TaMoPd₁₀ (space group No. 12) was studied in mBEEF, where its electronic density of states near the Fermi level (within about 0.4 eV) equals 0.678 states/eV per atom.